Relaxed structures from a DFT study of Ru(acac)3 adsorbed on Ru(10-15) precovered with 1.2 acac per nm²

They can include metastable forms and reference structures, such as a clean host or a free molecule. Learned potentials proposed many of the starting structures, and made any amorphous part.

A slab (C25H35O10Ru101), relaxed in rev-vdW-DF2 with the first 50 atoms held:
171
Lattice="14.2115 0 0 -6.4626 11.9131 0 0 0 27.5" pbc="T T F"
Ru 7.378 0.919 6
Ru 6.086 3.301 6
Ru 4.793 5.684 6
Ru 3.501 8.067 6
Ru 2.208 10.449 6
Ru 0.273 0.148 6.134
Ru -1.02 2.53 6.134
Ru -2.312 4.913 6.134
Ru -3.605 7.296 6.134
Ru -4.897 9.678 6.134
Ru 4.793 1.058 6.803
Ru 3.501 3.441 6.803
Ru 2.208 5.824 6.803
Ru 0.916 8.206 6.803
Ru -0.377 10.589 6.803
Ru 11.899 0.287 6.937
Ru 10.607 2.67 6.937
Ru 9.314 5.053 6.937
Ru 8.022 7.435 6.937
Ru 6.729 9.818 6.937
Ru 2.208 1.198 7.607
Ru 0.916 3.581 7.607
Ru -0.377 5.963 7.607
Ru -1.669 8.346 7.607
Ru -2.962 10.729 7.607
Ru 9.314 0.427 7.741
Ru 8.022 2.81 7.741
Ru 6.729 5.192 7.741
Ru 5.437 7.575 7.741
Ru 4.144 9.957 7.741
Ru -0.377 1.338 8.41
Ru -1.669 3.72 8.41
Ru -2.962 6.103 8.41
Ru -4.254 8.485 8.41
Ru -5.547 10.868 8.41
Ru 6.729 0.567 8.544
Ru 5.437 2.949 8.544
Ru 4.144 5.332 8.544
Ru 2.852 7.714 8.544
Ru 1.559 10.097 8.544
Ru 11.25 1.477 9.214
Ru 9.957 3.86 9.214
Ru 8.665 6.242 9.214
Ru 7.372 8.625 9.214
Ru 6.08 11.008 9.214
Ru 4.144 0.706 9.348
Ru 2.852 3.089 9.348
Ru 1.559 5.471 9.348
Ru 0.267 7.854 9.348
Ru -1.026 10.237 9.348
Ru 8.677 1.624 10.014
Ru 7.381 4.005 10.024
Ru 6.09 6.398 10.046
Ru 4.806 8.766 10.028
Ru 3.499 11.152 10.014
Ru 1.565 0.846 10.124
Ru 0.278 3.23 10.122
Ru -1.015 5.617 10.122
Ru -2.324 7.994 10.117
Ru -3.599 10.378 10.126
Ru 6.085 1.761 10.766
Ru 4.793 4.147 10.797
Ru 3.494 6.525 10.771
Ru 2.193 8.906 10.777
Ru 0.904 11.295 10.782
Ru 9.303 8.12 10.944
Ru 8.009 10.534 10.946
Ru 13.182 0.975 10.967
Ru 11.886 3.364 10.961
Ru 10.593 5.738 10.962
Ru 2.171 4.263 11.622
Ru -0.408 9.014 11.601
Ru -1.692 11.411 11.646
Ru 10.581 1.111 11.723
Ru 3.483 1.889 11.653
Ru 9.301 3.498 11.714
Ru 8.006 5.865 11.713
Ru 0.9 6.668 11.654
Ru 5.409 10.656 11.709
Ru 6.665 8.241 11.824
Ru 0.868 2.017 12.347
Ru -0.377 4.423 12.319
Ru -1.697 6.787 12.318
Ru -2.988 9.159 12.319
Ru -4.236 11.573 12.319
Ru 7.996 1.25 12.448
Ru 6.696 3.593 12.47
Ru 5.346 6.034 12.526
Ru 4.034 8.413 12.466
Ru 2.768 10.78 12.459
Ru 12.602 2.231 13.122
Ru 10.024 6.955 13.134
Ru 8.631 9.293 13.067
Ru 11.338 4.588 13.193
Ru 7.468 11.757 13.194
Ru 5.456 1.391 13.269
Ru 4.163 3.731 13.273
Ru 2.802 6.209 13.295
Ru 1.566 8.6 13.3
Ru 0.262 10.964 13.287
O 5.335 6.801 14.627
Ru 6.923 8.178 14.642
H 8.953 4.011 14.694
O 7.931 6.372 14.729
O 5.685 9.741 14.672
H 3.927 11.578 14.701
H 7.206 3.635 14.801
H -0.864 7.329 14.83
O 11.962 3.327 14.908
O 10.762 5.894 14.853
O 8.561 9.349 15.13
C 5.937 10.943 15.072
H -3.633 11.053 15.146
O 5.784 1.093 15.198
O 4.742 3.966 15.2
C 4.114 6.956 15.195
H -2.163 8.501 15.242
C 8.073 4.084 15.347
C 3.504 4.437 15.276
O 1.12 8.94 15.295
H 3.664 9.086 15.337
C -0.146 9.308 15.285
C -0.628 10.637 15.306
C -5.748 10.699 15.27
H -1.715 10.734 15.299
C 0.102 11.887 15.284
H 2.564 2.5 15.361
C 3.241 5.856 15.416
C 7.246 11.418 15.382
C 4.728 11.748 15.441
H 11.391 0.913 15.476
H 1.429 3.875 15.521
C -1.133 8.193 15.466
H 8.458 0.959 15.591
C 7.724 5.503 15.664
C 2.429 3.503 15.789
C -4.479 11.303 15.801
H 1.911 0.482 15.867
H 13.777 0.48 15.86
C 7.847 0.167 16.049
H 2.332 6.113 15.97
C 3.789 8.206 15.974
C -1.974 3.694 16.125
C 10.992 5.877 16.121
H 1.959 11.146 16.086
H 8.208 3.472 16.249
H -0.22 2.502 16.297
H -4.12 7.824 16.321
H 4.36 11.406 16.426
H -1.067 7.859 16.517
H 2.859 8.058 16.529
C -2.465 4.856 16.726
H 4.611 8.419 16.669
O 6.721 8.119 16.75
H -4.273 10.889 16.805
C -1.09 2.773 16.914
H 2.51 3.424 16.89
C 7.191 5.783 16.936
C -3.783 6.992 16.953
H 7.596 0.476 17.082
H 12.584 1.845 17.166
C 6.801 7.033 17.43
H 9.555 6.617 17.51
H 7.111 4.936 17.617
H -3.046 7.348 17.688
H -0.744 3.239 17.844
H -2.236 4.988 17.784
C 6.413 7.173 18.881
H 5.372 7.523 18.95
H 6.514 6.23 19.432
H 7.042 7.942 19.355

A slab (C25H35O10Ru101), relaxed in rev-vdW-DF2 with the first 50 atoms held:
171
Lattice="14.2115 0 0 -6.4626 11.9131 0 0 0 27.5" pbc="T T F"
Ru 7.378 0.919 6
Ru 6.086 3.301 6
Ru 4.793 5.684 6
Ru 3.501 8.067 6
Ru 2.208 10.449 6
Ru 0.273 0.148 6.134
Ru -1.02 2.53 6.134
Ru -2.312 4.913 6.134
Ru -3.605 7.296 6.134
Ru -4.897 9.678 6.134
Ru 4.793 1.058 6.803
Ru 3.501 3.441 6.803
Ru 2.208 5.824 6.803
Ru 0.916 8.206 6.803
Ru -0.377 10.589 6.803
Ru 11.899 0.287 6.937
Ru 10.607 2.67 6.937
Ru 9.314 5.053 6.937
Ru 8.022 7.435 6.937
Ru 6.729 9.818 6.937
Ru 2.208 1.198 7.607
Ru 0.916 3.581 7.607
Ru -0.377 5.963 7.607
Ru -1.669 8.346 7.607
Ru -2.962 10.729 7.607
Ru 9.314 0.427 7.741
Ru 8.022 2.81 7.741
Ru 6.729 5.192 7.741
Ru 5.437 7.575 7.741
Ru 4.144 9.957 7.741
Ru -0.377 1.338 8.41
Ru -1.669 3.72 8.41
Ru -2.962 6.103 8.41
Ru -4.254 8.485 8.41
Ru -5.547 10.868 8.41
Ru 6.729 0.567 8.544
Ru 5.437 2.949 8.544
Ru 4.144 5.332 8.544
Ru 2.852 7.714 8.544
Ru 1.559 10.097 8.544
Ru 11.25 1.477 9.214
Ru 9.957 3.86 9.214
Ru 8.665 6.242 9.214
Ru 7.372 8.625 9.214
Ru 6.08 11.008 9.214
Ru 4.144 0.706 9.348
Ru 2.852 3.089 9.348
Ru 1.559 5.471 9.348
Ru 0.267 7.854 9.348
Ru -1.026 10.237 9.348
Ru 8.669 1.618 10.017
Ru 7.37 4.003 10.017
Ru 6.073 6.385 10.033
Ru 4.793 8.763 10.024
Ru 3.511 11.158 10.017
Ru 1.581 0.853 10.124
Ru 0.26 3.237 10.088
Ru -1.018 5.623 10.128
Ru -2.307 8.003 10.129
Ru -3.593 10.378 10.131
Ru 6.081 1.76 10.78
Ru 4.762 4.134 10.806
Ru 3.497 6.515 10.79
Ru 2.212 8.915 10.76
Ru 0.919 11.29 10.772
Ru 13.194 0.989 10.929
Ru 11.886 3.368 10.943
Ru 9.306 8.118 10.947
Ru 8.01 10.513 10.942
Ru 10.597 5.743 10.96
Ru 3.492 1.902 11.616
Ru 2.178 4.272 11.634
Ru 0.895 6.659 11.626
Ru -0.4 9.028 11.642
Ru -1.677 11.421 11.646
Ru 10.586 1.109 11.74
Ru 9.274 3.498 11.723
Ru 8.013 5.884 11.702
Ru 6.712 8.28 11.719
Ru 5.417 10.631 11.761
Ru 0.898 2.023 12.315
Ru -0.398 4.435 12.302
Ru -1.697 6.803 12.339
Ru -3.011 9.156 12.334
Ru 2.841 10.811 12.448
Ru -4.264 11.546 12.368
Ru 7.929 1.237 12.477
Ru 6.671 3.575 12.471
Ru 4.092 8.387 12.465
Ru 5.358 5.965 12.562
Ru 12.568 2.21 13.1
Ru 11.29 4.52 13.149
Ru 10.026 6.99 13.144
Ru 8.693 9.333 13.084
Ru 7.426 11.726 13.12
Ru 5.453 1.393 13.295
Ru 2.796 6.178 13.32
Ru 1.598 8.61 13.271
Ru 0.277 10.915 13.257
Ru 4.086 3.776 13.35
O 6.644 6.116 14.318
O 2.554 0.151 14.537
O 11.183 1.973 14.598
Ru 1.171 1.593 14.801
H 8.717 2.748 14.841
O 2.695 3.03 14.789
O -0.538 2.815 14.924
C 10.807 3.228 14.896
O 9.509 6.57 15.02
H -0.657 6.789 15.013
H -2.433 9.985 14.979
C 3.752 0.197 15.1
O 2.002 6.48 15.138
C 1.312 7.662 15.134
H 4.963 8.1 15.059
O 14.06 0.108 15.185
C 4.467 1.388 15.331
C 3.949 2.763 15.26
C 11.822 4.199 15.348
O 0.625 10.761 15.284
C 6.509 6.733 15.426
H -0.643 8.537 15.392
C 2.12 8.856 15.428
H 3.239 11.774 15.392
C 9.414 3.324 15.472
H 9.062 4.36 15.532
C -1.048 3.793 15.599
H 4.377 6.526 15.588
C -0.132 7.583 15.568
C 1.763 10.218 15.6
H 5.529 10.617 15.562
H 3.15 8.639 15.705
H 6.87 9.475 15.711
C -2.326 10.803 15.714
C 5.161 7.271 15.772
H 11.458 5.054 15.921
H 5.34 1.267 15.984
C 8.947 6.998 16.099
H -1.313 10.806 16.123
H 0.713 4.848 16.192
C 6.366 10.321 16.213
C 2.768 11.171 16.192
H 3.943 4.664 16.27
C 7.573 7.023 16.325
C 7.333 11.445 16.327
C 4.413 3.679 16.375
H 5.508 3.791 16.372
H 9.415 2.876 16.485
H -3.058 10.608 16.521
C -0.186 4.402 16.653
H -0.18 7.356 16.65
H -3.637 8.24 16.72
H 5.092 7.647 16.801
H 3.553 10.66 16.761
H 2.234 11.88 16.841
O 1.675 1.642 16.869
H -0.726 5.163 17.227
C 9.9 7.49 17.161
H 6.002 9.989 17.193
H 4.099 3.254 17.347
H 0.164 3.605 17.327
H 7.265 7.433 17.287
H 10.529 6.654 17.508
C -6.277 11.796 17.533
C 1.19 0.857 17.75
H 9.381 7.923 18.024
H 7.612 11.224 18.403
H 2.85 0.738 19.097
C 1.782 1.001 19.132
H 1.722 2.052 19.452
H 1.282 0.366 19.874

A slab (C25H35O10Ru101), relaxed in rev-vdW-DF2 with the first 50 atoms held:
171
Lattice="14.2115 0 0 -6.4626 11.9131 0 0 0 27.5" pbc="T T F"
Ru 7.378 0.919 6
Ru 6.086 3.301 6
Ru 4.793 5.684 6
Ru 3.501 8.067 6
Ru 2.208 10.449 6
Ru 0.273 0.148 6.134
Ru -1.02 2.53 6.134
Ru -2.312 4.913 6.134
Ru -3.605 7.296 6.134
Ru -4.897 9.678 6.134
Ru 4.793 1.058 6.803
Ru 3.501 3.441 6.803
Ru 2.208 5.824 6.803
Ru 0.916 8.206 6.803
Ru -0.377 10.589 6.803
Ru 11.899 0.287 6.937
Ru 10.607 2.67 6.937
Ru 9.314 5.053 6.937
Ru 8.022 7.435 6.937
Ru 6.729 9.818 6.937
Ru 2.208 1.198 7.607
Ru 0.916 3.581 7.607
Ru -0.377 5.963 7.607
Ru -1.669 8.346 7.607
Ru -2.962 10.729 7.607
Ru 9.314 0.427 7.741
Ru 8.022 2.81 7.741
Ru 6.729 5.192 7.741
Ru 5.437 7.575 7.741
Ru 4.144 9.957 7.741
Ru -0.377 1.338 8.41
Ru -1.669 3.72 8.41
Ru -2.962 6.103 8.41
Ru -4.254 8.485 8.41
Ru -5.547 10.868 8.41
Ru 6.729 0.567 8.544
Ru 5.437 2.949 8.544
Ru 4.144 5.332 8.544
Ru 2.852 7.714 8.544
Ru 1.559 10.097 8.544
Ru 11.25 1.477 9.214
Ru 9.957 3.86 9.214
Ru 8.665 6.242 9.214
Ru 7.372 8.625 9.214
Ru 6.08 11.008 9.214
Ru 4.144 0.706 9.348
Ru 2.852 3.089 9.348
Ru 1.559 5.471 9.348
Ru 0.267 7.854 9.348
Ru -1.026 10.237 9.348
Ru 8.672 1.617 10.008
Ru 7.375 3.997 10.014
Ru 6.087 6.394 10.035
Ru 4.801 8.763 10.031
Ru 3.501 11.152 10.018
Ru 1.566 0.851 10.127
Ru 0.28 3.232 10.125
Ru -1.014 5.626 10.144
Ru -2.317 7.996 10.135
Ru -3.598 10.376 10.132
Ru 6.089 1.762 10.775
Ru 4.786 4.147 10.793
Ru 3.486 6.522 10.777
Ru 2.188 8.906 10.772
Ru 0.918 11.294 10.755
Ru 13.176 0.969 10.938
Ru 11.893 3.361 10.927
Ru 10.583 5.758 10.943
Ru 9.294 8.122 10.939
Ru 8.01 10.54 10.938
Ru 2.177 4.254 11.625
Ru -0.402 9.017 11.62
Ru -1.698 11.405 11.637
Ru 10.587 1.119 11.726
Ru 3.476 1.886 11.658
Ru 9.295 3.492 11.718
Ru 8.004 5.858 11.701
Ru 0.901 6.656 11.658
Ru 5.406 10.66 11.713
Ru 6.669 8.248 11.813
Ru 0.879 1.997 12.333
Ru -0.393 4.401 12.32
Ru -3.009 9.176 12.327
Ru -4.229 11.581 12.32
Ru -1.75 6.79 12.398
Ru 7.997 1.272 12.455
Ru 6.704 3.615 12.452
Ru 5.365 6.042 12.514
Ru 4.017 8.421 12.472
Ru 2.789 10.779 12.456
Ru 12.564 2.193 13.124
Ru 11.252 4.565 13.118
Ru 8.619 9.337 13.057
Ru 9.881 6.916 13.152
Ru 7.466 11.76 13.199
Ru 5.454 1.343 13.257
Ru 4.2 3.71 13.293
Ru 2.855 6.205 13.309
Ru 1.521 8.573 13.306
Ru 0.279 10.978 13.261
H 9.099 4.246 14.538
O -1.686 6.974 14.521
H 0.757 4.02 14.594
O 5.407 6.823 14.574
Ru 6.927 8.302 14.631
O 8.14 6.598 14.71
O 5.598 9.795 14.712
H 3.837 11.704 14.69
H 7.422 3.789 14.932
C -1.398 4.007 14.955
H 0.065 5.643 14.966
O 12.706 2.686 15.108
O 5.168 4.053 15.073
C 4.136 6.875 15.098
O 0.833 8.883 15.146
H -1.871 9.214 15.068
O 8.514 9.541 15.109
C 0.115 10.033 15.139
C 5.812 10.996 15.13
H -3.746 11.343 15.098
C -0.008 4.568 15.171
C -2.532 6.277 15.217
C -5.854 10.91 15.202
O 5.797 1.208 15.336
C 8.331 4.296 15.322
C -2.543 4.835 15.257
H 3.651 8.999 15.277
C 0.882 11.286 15.341
C 3.917 4.307 15.405
C 3.418 5.669 15.394
C 7.099 11.552 15.378
C 4.582 11.769 15.506
C 7.951 5.702 15.643
H 1.917 11.098 15.64
H 11.265 0.913 15.7
C -1.287 9.915 15.678
H -1.78 10.893 15.702
C -4.615 11.578 15.73
C 6.792 0.598 15.848
H 13.579 0.641 15.813
H 1.719 0.755 15.752
H -3.84 7.925 15.792
H 10.897 4.364 15.873
C 3.698 8.089 15.884
H 3.609 2.277 16.021
H 2.502 5.83 15.972
H 2.129 3.289 16.134
H 8.651 3.739 16.214
H 0.208 4.399 16.245
C -3.344 7.044 16.232
C 3.217 3.274 16.259
H 2.702 7.913 16.305
H 4.146 11.304 16.409
H 10.126 6.418 16.741
O 6.677 8.228 16.731
H 4.418 8.274 16.696
H -1.236 9.512 16.707
H 8.508 1.409 16.844
H -4.406 11.21 16.752
C 7.403 5.959 16.905
H -2.632 7.422 16.988
C 7.439 1.232 17.051
H 6.948 2.182 17.292
H 3.439 3.483 17.323
C 6.902 7.17 17.411
H 7.389 5.109 17.588
H 7.392 0.55 17.915
C 6.55 7.27 18.875
H 5.48 7.508 18.977
H 7.109 8.104 19.326
H 6.77 6.347 19.423

A slab (C25H35O10Ru101), relaxed in rev-vdW-DF2 with the first 50 atoms held:
171
Lattice="14.2115 0 0 -6.4626 11.9131 0 0 0 27.5" pbc="T T F"
Ru 7.378 0.919 6
Ru 6.086 3.301 6
Ru 4.793 5.684 6
Ru 3.501 8.067 6
Ru 2.208 10.449 6
Ru 0.273 0.148 6.134
Ru -1.02 2.53 6.134
Ru -2.312 4.913 6.134
Ru -3.605 7.296 6.134
Ru -4.897 9.678 6.134
Ru 4.793 1.058 6.803
Ru 3.501 3.441 6.803
Ru 2.208 5.824 6.803
Ru 0.916 8.206 6.803
Ru -0.377 10.589 6.803
Ru 11.899 0.287 6.937
Ru 10.607 2.67 6.937
Ru 9.314 5.053 6.937
Ru 8.022 7.435 6.937
Ru 6.729 9.818 6.937
Ru 2.208 1.198 7.607
Ru 0.916 3.581 7.607
Ru -0.377 5.963 7.607
Ru -1.669 8.346 7.607
Ru -2.962 10.729 7.607
Ru 9.314 0.427 7.741
Ru 8.022 2.81 7.741
Ru 6.729 5.192 7.741
Ru 5.437 7.575 7.741
Ru 4.144 9.957 7.741
Ru -0.377 1.338 8.41
Ru -1.669 3.72 8.41
Ru -2.962 6.103 8.41
Ru -4.254 8.485 8.41
Ru -5.547 10.868 8.41
Ru 6.729 0.567 8.544
Ru 5.437 2.949 8.544
Ru 4.144 5.332 8.544
Ru 2.852 7.714 8.544
Ru 1.559 10.097 8.544
Ru 11.25 1.477 9.214
Ru 9.957 3.86 9.214
Ru 8.665 6.242 9.214
Ru 7.372 8.625 9.214
Ru 6.08 11.008 9.214
Ru 4.144 0.706 9.348
Ru 2.852 3.089 9.348
Ru 1.559 5.471 9.348
Ru 0.267 7.854 9.348
Ru -1.026 10.237 9.348
Ru 8.672 1.618 10.019
Ru 7.371 4.007 10.004
Ru 6.084 6.388 10.017
Ru 4.786 8.765 10.028
Ru 3.503 11.156 10.021
Ru 1.569 0.841 10.123
Ru 0.273 3.229 10.123
Ru -1.026 5.615 10.125
Ru -2.31 7.994 10.144
Ru -3.607 10.378 10.123
Ru 6.075 1.761 10.788
Ru 4.787 4.147 10.784
Ru 3.483 6.525 10.792
Ru 2.2 8.918 10.823
Ru 0.926 11.292 10.779
Ru 13.204 0.961 10.933
Ru 11.886 3.39 10.92
Ru 10.593 5.747 10.94
Ru 9.295 8.127 10.948
Ru 8.007 10.506 10.941
Ru 3.476 1.881 11.642
Ru 2.168 4.261 11.638
Ru 0.88 6.65 11.587
Ru -0.404 9.035 11.618
Ru -1.711 11.415 11.627
Ru 9.279 3.504 11.705
Ru 8.015 5.869 11.727
Ru 6.7 8.263 11.74
Ru 5.429 10.646 11.688
Ru 10.579 1.131 11.761
Ru 0.933 2.024 12.323
Ru -0.416 4.372 12.323
Ru -3.011 9.171 12.33
Ru -4.311 11.562 12.338
Ru 6.667 3.683 12.45
Ru -1.687 6.786 12.395
Ru 7.966 1.262 12.479
Ru 5.376 5.989 12.466
Ru 4.077 8.398 12.475
Ru 2.838 10.814 12.501
Ru 12.609 2.191 13.045
Ru 11.161 4.49 13.134
Ru 9.999 6.946 13.085
Ru 4.169 3.816 13.202
Ru 8.727 9.352 13.186
Ru 0.2 10.931 13.227
Ru 7.329 11.754 13.192
Ru 5.421 1.486 13.303
Ru 2.84 6.175 13.312
Ru 1.496 8.558 13.29
O 7.264 8.249 14.246
O -0.94 7.203 14.295
O 8.498 1.646 14.55
H 0.335 5.027 14.55
H 4.799 8.836 14.52
O 3.972 11.705 14.519
C 0.361 7.204 14.63
Ru 10.603 1.827 14.653
C 1.018 5.882 14.698
H 6.421 5.861 14.933
C 4.935 10.953 14.959
O 12.611 1.878 15.081
O 10.837 3.849 15.123
H 8.349 4.264 15.122
H 1.393 9.146 15.13
O -4.657 9.673 15.111
C 5.834 0.351 15.185
C 13.378 0.72 15.167
C 7.556 2.274 15.205
O 0.284 11.267 15.181
C 6.294 11.332 15.161
C 2.267 5.591 15.328
C 4.544 9.563 15.337
H -2.363 10.98 15.313
C 6.248 1.741 15.362
H 2.01 3.454 15.423
O 3.162 6.555 15.407
C 7.348 7.705 15.41
H 3.467 9.504 15.523
C 0.78 8.277 15.601
H 6.888 10.552 15.647
H 3.747 0.777 15.661
H 0.929 1.819 15.695
H -2.056 6.076 15.703
C 6.344 6.644 15.717
H 5.311 7.011 15.66
C -1.97 11.89 15.786
H 5.577 2.372 15.949
C 7.889 3.576 15.852
H 3.654 4.044 15.863
C 2.57 4.25 15.934
H 1.053 0.067 15.982
C 0.38 0.933 16.037
H 10.432 6.316 15.991
H -0.096 8.816 15.981
C -4.892 9.024 16.191
H 5.1 9.224 16.222
H 6.994 4.033 16.282
C 11.079 4.319 16.317
C -2.885 5.786 16.375
H 1.442 7.906 16.393
C 8.317 8.055 16.366
O 10.433 1.376 16.667
H 8.62 3.407 16.66
H 6.509 6.198 16.706
H -1.833 11.699 16.868
H 2.295 4.239 17.004
H -2.932 9.108 17.043
H 0.071 1.097 17.088
H 8.269 7.548 17.33
C -3.967 9.34 17.34
H -2.68 6.128 17.397
C 11.084 3.538 17.478
C 10.804 2.163 17.607
H -4.004 10.417 17.562
H -4.224 8.775 18.244
H 11.336 4.067 18.396
H 11.73 0.761 18.927
C 10.92 1.507 18.96
H 9.992 0.963 19.188
H 11.13 2.229 19.758

A slab (C25H35O10Ru101), relaxed in rev-vdW-DF2 with the first 50 atoms held:
171
Lattice="14.2115 0 0 -6.4626 11.9131 0 0 0 27.5" pbc="T T F"
Ru 7.378 0.919 6
Ru 6.086 3.301 6
Ru 4.793 5.684 6
Ru 3.501 8.067 6
Ru 2.208 10.449 6
Ru 0.273 0.148 6.134
Ru -1.02 2.53 6.134
Ru -2.312 4.913 6.134
Ru -3.605 7.296 6.134
Ru -4.897 9.678 6.134
Ru 4.793 1.058 6.803
Ru 3.501 3.441 6.803
Ru 2.208 5.824 6.803
Ru 0.916 8.206 6.803
Ru -0.377 10.589 6.803
Ru 11.899 0.287 6.937
Ru 10.607 2.67 6.937
Ru 9.314 5.053 6.937
Ru 8.022 7.435 6.937
Ru 6.729 9.818 6.937
Ru 2.208 1.198 7.607
Ru 0.916 3.581 7.607
Ru -0.377 5.963 7.607
Ru -1.669 8.346 7.607
Ru -2.962 10.729 7.607
Ru 9.314 0.427 7.741
Ru 8.022 2.81 7.741
Ru 6.729 5.192 7.741
Ru 5.437 7.575 7.741
Ru 4.144 9.957 7.741
Ru -0.377 1.338 8.41
Ru -1.669 3.72 8.41
Ru -2.962 6.103 8.41
Ru -4.254 8.485 8.41
Ru -5.547 10.868 8.41
Ru 6.729 0.567 8.544
Ru 5.437 2.949 8.544
Ru 4.144 5.332 8.544
Ru 2.852 7.714 8.544
Ru 1.559 10.097 8.544
Ru 11.25 1.477 9.214
Ru 9.957 3.86 9.214
Ru 8.665 6.242 9.214
Ru 7.372 8.625 9.214
Ru 6.08 11.008 9.214
Ru 4.144 0.706 9.348
Ru 2.852 3.089 9.348
Ru 1.559 5.471 9.348
Ru 0.267 7.854 9.348
Ru -1.026 10.237 9.348
Ru 8.671 1.623 10.023
Ru 7.377 4.005 10.006
Ru 6.078 6.387 10.007
Ru 4.78 8.765 10.017
Ru 3.498 11.158 10.018
Ru 1.572 0.842 10.122
Ru 0.274 3.23 10.123
Ru -1.031 5.611 10.132
Ru -3.599 10.38 10.134
Ru -2.31 7.992 10.161
Ru 6.072 1.763 10.791
Ru 4.789 4.148 10.782
Ru 3.488 6.525 10.796
Ru 2.197 8.916 10.817
Ru 0.918 11.288 10.779
Ru 13.2 0.967 10.934
Ru 11.881 3.383 10.933
Ru 9.303 8.12 10.923
Ru 8.001 10.52 10.907
Ru 10.599 5.745 10.963
Ru 2.171 4.262 11.639
Ru 0.882 6.645 11.586
Ru -0.405 9.043 11.621
Ru -1.698 11.414 11.627
Ru 3.474 1.874 11.652
Ru 9.291 3.514 11.71
Ru 7.989 5.883 11.729
Ru 6.712 8.273 11.702
Ru 5.433 10.649 11.671
Ru 10.57 1.125 11.764
Ru 0.929 2.03 12.325
Ru -0.423 4.359 12.329
Ru -4.335 11.565 12.336
Ru 6.675 3.693 12.45
Ru -1.661 6.763 12.41
Ru -3.048 9.165 12.393
Ru 7.957 1.251 12.475
Ru 5.397 6.002 12.463
Ru 4.101 8.394 12.481
Ru 2.825 10.808 12.501
Ru 12.595 2.164 13.063
Ru 8.612 9.329 13.09
Ru 4.178 3.827 13.197
Ru 11.215 4.489 13.16
Ru 9.925 6.939 13.158
Ru 7.342 11.731 13.178
Ru 5.412 1.499 13.316
Ru 2.861 6.173 13.304
Ru 1.5 8.561 13.28
Ru 0.198 10.937 13.26
O -0.857 7.176 14.313
H 5.137 8.692 14.261
O 8.48 1.5 14.547
H 0.43 5.004 14.528
O -2.646 9.38 14.48
O 3.976 11.536 14.456
Ru 10.579 1.671 14.629
C 0.444 7.175 14.643
C 1.105 5.856 14.705
H 8.515 4.128 14.831
C 4.978 10.789 14.838
H 6.995 6.908 15.009
O 12.574 1.748 15.095
C 7.564 2.24 15.131
C 8.938 7.86 15.09
H 1.46 9.163 15.072
O 8.62 9.17 15.062
C 4.681 9.342 15.075
C 6.31 11.212 15.111
C 5.682 0.453 15.228
C 13.361 0.611 15.177
O 10.952 3.689 15.169
C -3.872 7.455 15.201
H 3.607 9.155 15.157
O 0.004 11.26 15.207
C 2.358 5.549 15.326
C 6.244 1.788 15.372
H 2.034 3.417 15.432
O 3.267 6.496 15.403
C -2.912 8.547 15.375
H -2.695 11.372 15.378
H 6.93 10.422 15.541
C 7.949 3.596 15.614
H -1.814 5.734 15.613
C 0.905 8.261 15.581
H 0.917 1.698 15.731
C 7.866 6.986 15.681
H 3.717 1.198 15.772
H 3.719 3.954 15.789
C 4.312 0.278 15.859
H 5.63 2.507 15.919
C 2.646 4.195 15.911
H 7.058 4.176 15.882
H 8.246 5.982 15.882
H 10.482 6.608 15.88
H 0.062 8.794 16.023
H 5.186 8.968 15.979
C 0.345 0.824 16.07
H -5.458 11.858 16.05
H 1.635 7.906 16.319
C 11.429 3.941 16.359
H 8.602 3.509 16.499
H -0.783 4.572 16.464
C -1.782 5.045 16.467
O 10.248 1.173 16.621
H 7.53 7.439 16.632
C -2.373 8.781 16.758
H -1.64 9.594 16.768
H 4.435 0.045 16.934
H 2.432 4.194 16.996
H 0.012 1.005 17.11
H -1.928 7.858 17.156
H -1.879 5.589 17.418
H -3.219 9.045 17.417
C 11.123 3.208 17.513
C 10.548 1.929 17.608
H 11.474 3.647 18.447
H 9.252 0.98 19.021
C 10.295 1.322 18.965
H 10.932 0.432 19.09
H 10.493 2.027 19.78
